compound	case	theory	remark	energy of the initial state relative to the neutral site alone and HF in the gas [eV]	energy of the transition state relative to the neutral site alone and HF in the gas [eV]	energy of the final state relative to the neutral site alone and HF in the gas [eV]
regular Hf-O bond near the interface of monoclinic HfO2(001) on amorphous SiO2	0.3 Å into the monoclinic HfO2 from interface 1, total charge 0, reaction: Hf-O + HF → Hf-F + H-O	HISS	one path at one site in one model; the bonds that change differ from those named; not checked against measurements	-0.24	0.11	-0.37
an O vacancy near the interface of SiO2 on Si(001) (model 2)	1.4 Å into the Si from interface 1, total charge 0, reaction: Si-Si + HF → Si-F + H-Si	DFT (r2SCAN)	one path at one site in one model; may include a change elsewhere in the stack; not checked against measurements	-0.30	1.19	-0.73